Computed values

Formula, Functional, Remark, Result
"amorphous Sn–Ga–W–O (23.1 at.% Sn, 5.9 at.% Ga, 4 at.% W and 67 at.% O)", r²SCAN with HSE06's shift, a learned potential made the glass, calculated optical band gap E_g from the Tauc plot 3.160 eV; RI at 633 nm 2.017
amorphous Al41Ca27Ge21Si11 oxide, r²SCAN with HSE06's shift, a learned potential made the glass, calculated optical band gap E_g from the Tauc plot 5.061 eV; RI at 633 nm 1.684
"amorphous Sn–Ga–Ge–O (19.8 at.% Sn, 8 at.% Ga, 6.9 at.% Ge and 65.3 at.% O)", r²SCAN with HSE06's shift, a learned potential made the glass, calculated optical band gap E_g from the Tauc plot 2.618 eV; RI at 633 nm 1.987
"amorphous Hf–Ta–W–O (14.1 at.% Hf, 11.1 at.% Ta, 4.8 at.% W and 70.1 at.% O)", r²SCAN with HSE06's shift, a learned potential made the glass, calculated optical band gap E_g from the Tauc plot 4.254 eV; RI at 633 nm 2.047
"amorphous Zr–Si–Te–O (7.7 at.% Zr, 7 at.% Si, 18.7 at.% Te and 66.7 at.% O)", r²SCAN with HSE06's shift, a learned potential made the glass, calculated optical band gap E_g from the Tauc plot 3.836 eV; RI at 633 nm 2.033
amorphous Al78Mg22 oxide, r²SCAN with HSE06's shift, a learned potential made the glass, calculated optical band gap E_g from the Tauc plot 5.238 eV; RI at 633 nm 1.664
amorphous GeSbTeSe (atomic ratio Ge:Sb:Te:Se = 25:9:40:26), r²SCAN with HSE06's shift, "a learned potential made the glass; this method failed a lab check: Tauc gap, between like materials", calculated optical band gap E_g from the Tauc plot 0.924 eV
amorphous SiTeSe (atomic ratio Si:Te:Se = 37:39:24), r²SCAN with HSE06's shift, "a learned potential made the glass; this method failed a lab check: Tauc gap, between like materials", calculated optical band gap E_g from the Tauc plot 1.400 eV
amorphous AsTeSe (atomic ratio As:Te:Se = 29:18:53), r²SCAN with HSE06's shift, "a learned potential made the glass; this method failed a lab check: Tauc gap, between like materials", calculated optical band gap E_g from the Tauc plot 1.135 eV
amorphous SbTeSe (atomic ratio Sb:Te:Se = 26:58:16), r²SCAN with HSE06's shift, "a learned potential made the glass; this method failed a lab check: Tauc gap, between like materials", calculated optical band gap E_g from the Tauc plot 0.600 eV
amorphous GeSeS (atomic ratio Ge:Se:S = 38:57:5), r²SCAN with HSE06's shift, "a learned potential made the glass; this method failed a lab check: Tauc gap, between like materials", calculated optical band gap E_g from the Tauc plot 1.408 eV
amorphous Ta72Si28 oxide, r²SCAN with HSE06's shift, a learned potential made the glass, calculated optical band gap E_g from the Tauc plot 4.941 eV; RI at 633 nm 1.914
"amorphous La–Zr–O (32.1 at.% La, 6.6 at.% Zr and 61.3 at.% O)", r²SCAN with HSE06's shift, a learned potential made the glass, calculated optical band gap E_g from the Tauc plot 4.968 eV; RI at 633 nm 2.107
"amorphous Ta–Nb–O (22 at.% Ta, 6.6 at.% Nb and 71.4 at.% O)", r²SCAN with HSE06's shift, a learned potential made the glass, calculated optical band gap E_g from the Tauc plot 4.375 eV; RI at 633 nm 2.123
"amorphous Si–Al–Mg–O (22.9 at.% Si, 11.1 at.% Al, 1.8 at.% Mg and 64.2 at.% O)", r²SCAN with HSE06's shift, a learned potential made the glass, calculated optical band gap E_g from the Tauc plot 6.450 eV; RI at 633 nm 1.524
"amorphous Hf–Ti–Al–Sc–O (17 at.% Hf, 9 at.% Ti, 6.3 at.% Al, 2.4 at.% Sc and 65.2 at.% O)", r²SCAN with HSE06's shift, a learned potential made the glass, calculated optical band gap E_g from the Tauc plot 4.303 eV; RI at 633 nm 2.123